Calculated properties

Q: What does r2SCAN give for interstitial H in non-crystalline In-Zn oxide of metal ratio In:Zn = 1:2 (Fermi level at the conduction band minimum, against ½H2) (remark: a learned potential made the glass; the activation energy is too high, to judge by measurements)?
A: The standard deviation among samples of the sum E_f(most stable site) + long-range E_m, charge +1 is 0.12 eV.

Task: estimate the r²SCAN+rVV10 result for an O atom (bonded to H and C, and to Zn of the surface; donating an H bond to O) of intact adsorbed HCOOH on hydroxyl-terminated wurtzite ZnO(0001) with bridging OH at a surface density of 5.6 nm⁻² (coverage 0.92 per nm²) (remark: the slab has an unscreened polarization field; at best metastable, as a reacted form is lower; a bond of the surface opens).
Answer: O–H bond length 1.00 Å, O–C bond length 1.48 Å, O–Zn bond length to the surface 2.05 Å, H-to-acceptor separation in the H bond donated to oxygen 1.67 Å and vertical distance above the highest heavy atom of the adsorbate-free surface 0.6 Å

Task: estimate the HSE06 result for N_{O}–N_{O} in tetragonal GeO2 (charge 0, spin 1, about C2h symmetry, nucleus: Ge with 5 O at 1.86 to 1.92 Å and 1 N at 1.91 Å, 1.91 Å from the atom with the most spin, mean of 4 alike).
Answer: ⁷³Ge quadrupolar coupling constant 33.0 MHz, η 0.48, spin density integrated over the atom's Voronoi cell -0.006 electrons, spin-up minus spin-down s occupation in the atom's PAW sphere -0.006 electrons, PAW-sphere p spin population of the atom -0.009 electrons and d-orbital spin population in the atom's PAW sphere 0.002 electrons

Q: What does B3LYP-D4/C-PCM with no outer waters give for aqueous-phase [Co(NO3)(OH)(H2O)4]+ (octahedral, singlet, ligand bound by 1 O; ligand, in any protonation state: nitrate) (remark: a closed shell was kept, though an open one is lower)?
A: The internuclear distance between the most positively charged H and the O bonded to it is 0.975 Å, the zero-point vibrational energy (ZPVE) is 353.1 kJ mol⁻¹ and the number of atoms coordinated to Co is 6.

Task: estimate the r²SCAN ΔSCF on r²SCAN+rVV10 geometries result for a surface Cu atom (bonded to H and 8 Cu; level with the adsorbate-free surface's top heavy atom; one of 4 alike) beside adsorbed atomic H on adsorbate-free Cu(100) (coverage 0.99 per nm²).
Answer: binding energy of the Cu 2p3/2 photoemission line (zero at the Fermi level, calibrated using one measured line) 932.60 eV, copper 2p3/2 core-electron binding energy shift (ΔCEBE) from the same level in the substrate -0.20 eV, Cu 2p3/2 initial-state shift vs. the substrate line -0.43 eV and final-state term of ΔE_B(Cu 2p3/2) relative to the substrate peak 0.23 eV

Task: estimate the HSE06 result for Hg on Mg's site in MgO (space group Fm-3m) (charge +1, spin 1/2, about D4h symmetry, nucleus: Mg with 6 O at 1.99 to 2.12 Å, 4.28 Å from the atom with the most spin, mean of 2 alike) (remark: the isotropic part lacks core polarization).
Answer: smallest-magnitude principal value of the ²⁵Mg hyperfine tensor 0.51 MHz, magnesium-25 hyperfine interaction along the principal axis of second-strongest coupling 0.51 MHz and ²⁵Mg principal hyperfine coupling constant of largest magnitude 0.57 MHz

Q: What does HSE06 ΔSCF on r²SCAN+rVV10 geometries give for a C atom (in C4H13N2OSn; bonded to 3 H and N; one of 4 alike) of the adsorbed product of the step O-Sn(NMe2)3* + H2O → O-Sn(NMe2)2(OH)* + HNMe2 (earlier: Sn(NMe2)4 binds at O-H and loses NMe2 as HNMe2) on hydroxylated monoclinic HfO2(-111), with 2.3 terminal OH and 2.3 bridging OH per nm² (coverage 0.76 per nm²) (remark: not checked against measurements; the product may have lower forms)?
A: The C 1s CLS w.r.t. C coordinated to 3 H and 1 N in a free Sn(NMe2)4 molecule is -0.09 eV.

Q: What does harmonic transition-state theory on rev-vdW-DF2 give for NH3(ads) → NH2(ads) + H(ads) on chd-precovered (1.2 nm⁻²) Ru(10-15) (1.69 nm² cell, chd: 1,3-cyclohexadiene) (remark: this method missed its lab check on clean surfaces' barriers)?
A: The 200 °C forward rate constant, log10(k/s⁻¹) is 4.2, the 300 °C forward rate constant, log10(k/s⁻¹) is 5.6, the 400 °C forward rate constant, log10(k/s⁻¹) is 6.6 and the lg(k_rev/s⁻¹) at 300 °C, site-normalised, unit coverages is -0.4.

Q: What does r²SCAN+rVV10 give for the reaction Ga(CH3)2* + H* → GaCH3* + CH4(g) (elimination from an adsorbed fragment; the group's CH3 leaves with the other site's H) at the two atoms of one dimer (Ge-Ga(CH3)2 and Ge-H) on otherwise saturated H/Si(001)-(2×1) surface (2.36 nm² cell)?
A: The outward dipole change Δμ per cell (TS − initial surface) is 0.20 e Å, the Hirshfeld charge Q_Hirsh (reacting Ge, TS) is -0.04 e, the Hirshfeld charge Q_Hirsh (reacting H, TS) is 0.00 e, the Hirshfeld charge Q_Hirsh (reacting Ga, TS) is 0.30 e, the Hirshfeld charge Q_Hirsh (reacting C, TS) is -0.17 e and the outward dipole moment change Δμ per cell after the reaction step, relative to the surface before it, excluding any gas-phase product is 0.10 e Å.

Task: estimate the r2SCAN result for In_{Sn}–Ga_{Sn} in rutile O2Sn (in its lowest form at each charge) (remark: the pair may not be bound; not checked against measurements).
Answer: relaxation volume at charge -2, Fermi level at the top of the valence band 1.0 Å^3, relaxation volume at charge -2, Fermi level at the bottom of the conduction band -16.1 Å^3, linear strain dependence of the formation energy under in-plane biaxial tension on (001), defect charge -2, Fermi level pinned at the valence band edge -34 meV/% and strain derivative of the defect formation energy under uniaxial tension along [100], charge state -2, Fermi level at the VBM -7 meV/%

Task: estimate the HISS result for a substitutional H on an O site in amorphous indium tungsten oxide (In/W = 14/1) (remark: a learned potential made the glass; not checked against measurements; only 4 of 12 sites gave a value; in r2SCAN it would probably ionise first at some sites).
Answer: standard deviation over sites of the lowest single-hop barrier (charge +1, the O about the H rearrange) 0.20 eV

Q: What does G0W0@ωB97X-D3(BJ)//ωB97X-D3(BJ) give for gaseous FeBr(CO)2 (name: bromodicarbonyliron) (remark: not checked against measurements; a ground state's spin is unsure)?
A: The negative of the energy of occupied level 19 relative to vacuum, counted from the highest, degenerate levels grouped is 22.5 eV and the negative of the energy of occupied level 20 relative to vacuum, counted from the highest, degenerate levels grouped is 36.1 eV.